| Compound | System | Theory | Remark | Si 2p3/2 BE (vs. E_vac of the adsorbate-free surface, one-point calibration to experiment) [eV] | ΔBE(Si 2p3/2) vs. the substrate peak [eV] | ΔBE_initial(Si 2p3/2) vs. substrate peak [eV] | Final-state term of ΔEB(Si 2p3/2) relative to the substrate peak [eV] |
|---|---|---|---|---|---|---|---|
| amorphous SiO2 with 4.1 OH per nm² | surface Si atom (bonded to 4 O, and to N of the adsorbate; 1.4 Å below the adsorbate-free surface's top heavy atom) beside intact adsorbed Hf(NEtMe)4, coverage 0.69 per nm² | r2SCAN ΔSCF on r2SCAN+rVV10 geometries | its lab check passed, but had no case like this; one small patch, and a learned potential made the glass; the surface is metastable, as it has a lower form; at best metastable, as a reacted form is lower | 108.55 | -0.31 | 0.14 | -0.45 |
| clean Si(100)-p(2×2) surface with asymmetric dimers | surface Si atom (bonded to H and 3 Si; 0.3 Å below the adsorbate-free surface's top heavy atom) beside reacted EtSH (split into C2H5S (on Si) and H (on Si)), coverage 0.85 per nm² | r2SCAN ΔSCF on r2SCAN+rVV10 geometries | its lab check passed, but had no case like this; other products may be lower | 104.30 | 0.06 | -0.18 | 0.24 |